Computed values

r2SCAN meta-GGA predicts that the (100) face of intermetallic Sr2CaZn9 (C2/m) (4.5-Å-thick slab) has a surface energy of 0.72 J m-2.